DFT results

## Sr6Co4O13 in No. 12
r2SCAN+U results
number of electrons in occupied 3d states per Co atom: 6.8
band center ε_3d − E_VBM of occupied Co states: -4.58 eV
number of electrons in occupied 2p states per O atom: 5.2
band center ε_2p − E_VBM of occupied O states: -2.15 eV

## Ag2CuPuCl8 in No. 2
r2SCAN+rVV10 shifted to the HSE06 gap results
refractive index at 589 nm for light polarized at 46° to b: 1.24
principal refractive index at 589 nm (axis inclined 48° to c): 2.38
principal refractive index at 589 nm (axis inclined 43° to c): 2.64

## CaRh2GaP in No. 107
DFT (r2SCAN) results
Drude plasma frequency: 4.23 eV
rms Fermi velocity ⟨v_F²⟩^(1/2): 6.58 ×10⁵ m/s
λ × ρ_0: 18.4 ×10⁻¹⁶ Ω m²
min. plasma freq.: 3.81 eV
largest principal value of ω_p: 4.97 eV
best-axis ρλ: 15.1 ×10⁻¹⁶ Ω m²

## Hf3Ni6P5 in No. 59
DFT (r2SCAN) results
Fermi-level DOS including spin-orbit effects: 0.39 per eV per atom
cohesive energy including spin-orbit coupling: 5.40 eV/atom

## SrFe2Ga3 in Cmcm
DFT (r2SCAN) results
average volume per atom: 18 Å³/atom

## Pd5Ge in No. 12
DFT (r2SCAN) results
real part of the dielectric function at 633 nm: -10
absorptive part ε_2 of the complex permittivity for 633 nm light: 20

## LiFe(SeO4)2 in C2/m
r2SCAN+U results
elastic tensor component C44: 30.2 GPa
elastic tensor component C55: 39.2 GPa
elastic tensor component C66: 40.1 GPa
elastic tensor component C15: 14.3 GPa
elastic tensor component C25: 13.3 GPa
elastic tensor component C35: 18.8 GPa

## Na3POS3 (sodium trithiophosphate) in No. 36
hybrid DFT (HSE06) results
calculated bandgap: 4.1 eV

## Tl5FeCl8 in No. 216
r2SCAN+U+rVV10 results
shortest Fe–Cl distance: 2.21 angstrom
shortest Tl–Cl distance: 2.97 angstrom

## V2Te3 in No. 12
r2SCAN+rVV10 shifted to the HSE06 gap results
calculated absorption onset relative to the band gap: 0.66 eV
direct absorption onset at α = 10 μm⁻¹: 1.06 eV
optical absorption coefficient for vertical transitions at a wavelength of 589 nm: 45 per μm
ideal solar cell efficiency for a 0.5 μm thick absorber with direct absorption only: 2.8 %

## Ru2MoGa in Fm-3m
DFT (r2SCAN) results
Drude plasma frequency: 2.53 eV
rms Fermi velocity ⟨v_F²⟩^(1/2): 2.61 ×10⁵ m/s
λ × ρ_0: 20.7 ×10⁻¹⁶ Ω m²

## Tl4VF7 in No. 12
hybrid DFT (HSE06) results
size of the largest magnetic moment inside any vanadium atomic sphere: 1.52 Bohr magnetons